Simulation summary

## PtO2 (110) [Pnnm] covered by Ba2Nb5O9 (001) [P4/mmm]
r2SCAN+rVV10 results
shortest distance across: 1.93 Å
interface dipole: -4.77 eV

## P63/mmc Ti2AlC(0001) on P-4m2 AlInP2(112) [zincblende (110)]
r2SCAN+rVV10 results
shortest distance across: 2.48 Å
interface dipole: 0.35 eV

## BaSrTi2O6 (100) [I4mm] [perovskite (110)] covered by NbN (100) [Fm-3m]
r2SCAN+rVV10 results
shortest distance across: 1.98 Å
interface dipole: -0.64 eV

## InGaSb2 (100) [P-4m2] [zincblende (110)] covered by HfGe2 (010) [Cmcm]
r2SCAN+rVV10 results
shortest distance across: 2.71 Å
interface dipole: -0.73 eV